Computed values

tetragonal gold copper germanide (Au5Cu4Ge) in P4/mmm was studied in r²SCAN, where its volume equals 15.2 Å³/atom.
Within GGA-PBEsol, a (110)-cut slab of Au2AgZn intermetallic (thickness: approx. 10 Å) is found to have a lattice constant a of 4.217 Å, a lattice constant b of 7.220 Å, a mean distance to the nearest neighbour of 2.687 Å and a height between the outermost atoms of 8.775 Å.
trigonal Cu4 Na1 S3 Se1 in P3m1 was studied in r²SCAN, where its volume equals 17.3 Å³/atom.
Within r²SCAN, neutral interstitial H in tetragonal Ge3 Si5 in P-4m2 (Ge-rich limit, 32-atom supercell) is found to have a defect formation energy of 1.73 eV.
Within r²SCAN, the (10-10) surface of rhombohedral Sc4PtCu2Ga intermetallic in R-3m (t_film = 6.6 Å) is found to have a density of states within about 0.2 eV of the Fermi level of 0.648 states/eV per atom.
A neutral Te monovacancy in triclinic Cu1 Se2 Te2 in P-1 (supercell of 30 atoms) was studied in DFT-LDA, where its density of states within about 0.4 eV of the Fermi level equals 0.422 states/eV per atom.
Within BEEF-vdW, neutral interstitial O in rhombohedral Zr2ZnGa3 intermetallic in R-3m (supercell of 24 atoms) is found to have a density of states within about 0.4 eV of the Fermi level of 0.438 states/eV per atom.
A neutral Ti monovacancy in tetragonal TiPd2Zn3 intermetallic in P4mm (vs. pure elements, 24 atoms/cell) was studied in r²SCAN, where its defect formation energy equals 1.63 eV.
Within GGA-PBEsol, V5InC2 in Immm is found to have a bulk modulus of 217 GPa.
Within r²SCAN+rVV10, substitutional Ge on the As site in orthorhombic As1 Cu2 K4 Sb1 in Amm2 (1 of 4 replaced) is found to have a theoretical widest gap near the Fermi level of 0.656 eV and a theoretical gap between filled and empty levels of 0.000 eV.
Within r²SCAN+D3(BJ), substitutional As on the Se site (next to 1 Cd and 3 Zn) in monoclinic Cd3 S2 Se3 Zn2 in Cm (1 of 9 replaced) (remark: doubtful: the moment doesn't fit the electron count, so bands are partly filled on this k-mesh) is found to have a net spin moment of the cell of 0.547 μB and a largest spin moment on one atom of 0.112 μB.
Within r²SCAN, substitutional Ta on the Sc site in hexagonal Sc2Fe3Al intermetallic in P63/mmc (1 of 12 replaced) is found to have a density of states within about 0.4 eV of the Fermi level of 0.814 states/eV per atom, a spin polarisation near the Fermi level of -34.76 %, a net spin moment of the cell of 28.45 μB and a largest spin moment on one atom of 2.376 μB.
Within HSE, monoclinic As3 Ga1 In5 Sb3 in Cm is found to have a theoretical gap between filled and empty levels of 0.115 eV.
MgCd8 in I4/mmm was studied in GGA-PBEsol, where its volume equals 20.8 Å³/atom.
A neutral Te-on-I antisite defect in tetragonal Br4 I2 Rb2 Te1 in I4/m (supercell of 36 atoms) was studied in GGA-PBEsol, where its net spin moment of the cell equals 1 μB and its largest spin moment on one atom equals 0.499 μB.
Neutral interstitial Sn in triclinic AuCuSn2 intermetallic in P1 (vs. pure elements, 24 atoms/cell) was studied in r²SCAN, where its defect formation energy equals 1.48 eV.
Within optPBE-vdW, tetragonal As4 In5 P1 in I4/mmm is found to have a density of states within about 0.2 eV of the Fermi level of 0.553 states/eV per atom.
Within GGA-PBEsol, substitutional As on the S site (site 1 of 2) in monoclinic B2 S4 Sr1 in P2/m (1 of 16 replaced) is found to have a net spin moment of the cell of 1 μB and a largest spin moment on one atom of 0.318 μB.
Within r²SCAN, the (1 1 0) surface of tetragonal Nb3IrPt2 intermetallic in P4/mmm (t_film = 6.0 Å) is found to have a surface energy of 2.60 J/m2.
Within HSE, a neutral Ru monovacancy (14-fold site) in rhombohedral Hf3Ru4Al intermetallic in R-3m (supercell of 32 atoms) is found to have a density of states within about 0.4 eV of the Fermi level of 0.332 states/eV per atom.
Within GGA-PBEsol, Pt4Ni5 in C2/m is found to have a bulk modulus of 247 GPa.
monoclinic Mg2 O8 Si3 in C2/m was studied in HISS, where its theoretical smallest direct gap equals 9.054 eV and its hole mass (harmonic mean over directions) equals 2.575 m_e.
a (1 0 0)-oriented orthorhombic Cd2 Mg1 S1 Se2 surface in Immm (t_film = 7.8 Å) was studied in r²SCAN, where its surface energy equals 0.63 J/m2.
Within GGA-PBEsol, a neutral Rh monovacancy in tetragonal RuRhCo intermetallic in I4mm (vs. pure elements, 27 atoms/cell) is found to have a defect formation energy of 2.47 eV.